According to DFT (r2SCAN), Te substituting for Sb (Te_{Sb}) in half-Heusler RhThSb (1/8 substitution) has a substitution energy of 0.41 eV.

According to r²SCAN+SOC, Y substituting for Zr (site 3 of 3) in Zr5Ru (space group P4/mmm) (1 in 20) has a substitution energy of 0.56 eV.

At the DFT (r2SCAN) level, Zn substituting for Si (Zn_{Si}) in hexagonal BaSi₂ (space group P6/mmm, #191) (1/24 substitution) shows a substitution energy of -0.79 eV.

At the PBEsol+SOC level, Zn substituting for Al in HfAlC2 (space group P4/mmm) (1 in 8) shows a substitution energy of 2.13 eV.

At the rVV10 level, P substituting for Se (next to 4 Hg) in Mg3Hg2Se5 (space group I-4m2) (1 in 25) (remark: doubtful: it includes the strain energy of another functional's geometry) shows a substitution energy of 1.24 eV.

At the BEEF-vdW level, Pb substituting for In (Pb_{In}) (site 3 of 5) in monoclinic In₅N₃P₂ (space group Cm, #8) (1/15 substitution) shows a substitution energy of 1.24 eV.

At the r²SCAN+rVV10 level, Cu substituting for Mn (Cu_{Mn}) in orthorhombic Ni₃Co₃FeMn (space group Pmmm, #47) (1/4 substitution) (remark: doubtful: it includes the strain energy of another functional's geometry) shows a substitution energy of 0.89 eV.

At the DFT (LDA) level, Ge substituting for Si (Ge_{Si}) in tetragonal PdCoSi (space group P4/nmm, #129) (1/8 substitution) (remark: doubtful: it includes the strain energy of another functional's geometry) shows a substitution energy of 0.93 eV.

According to DFT (r2SCAN), As substituting for P (As_{P}) (next to 2 Hf and 4 Zr) in cubic Zr₃HfP₄ (space group Pm3̄m, #221) (1/16 substitution) has a substitution energy of 0.48 eV.

At the DFT (r2SCAN) level, Se substituting for Cl (Se_{Cl}) in trigonal TlMgCsCl₆ (space group P312, #149) (1/18 substitution) shows a substitution energy of 2.47 eV.

According to DFT (r2SCAN), As substituting for S in WSTe (space group F-43m) (1 in 16) (remark: doubtful: the cells may differ in a second way, such as a distortion that only some of them made, so their differences needn't come from the stated change) has a substitution energy of 1.19 eV.

According to MACE-MPA-0+D3(BJ) (machine-learned potential), Cu substituting for Si (Cu_{Si}) in hexagonal SiO₂ (space group P6₃22, #182) (1/12 substitution) has a substitution energy of 10.19 eV.

At the MACE-MPA-0 (machine-learned potential) level, vanadium substituting for Hf in hexagonal TaHfB₄ (space group P6/mmm, #191) (1/4 substitution) shows a substitution energy of 1.64 eV.

At the DFT (r2SCAN) level, Sn substituting for In (Sn_{In}) (site 8 of 8) in orthorhombic In₈PAs₃Sb₄ (space group Pmm2, #25) (1/16 substitution) (remark: doubtful) shows a substitution energy of 0.96 eV.

According to MS-PBEl, I substituting for Cl (I_{Cl}) (next to 5 Ag and 1 Na) in tetragonal Ag₂NaCl₃ (space group I4/mmm, #139) (1/15 substitution) has a substitution energy of 0.41 eV.

At the vdW-DF3-opt2 level, Zr substituting for V in Nb2VMo (space group F-43m) (1 in 8) shows a substitution energy of 0.42 eV.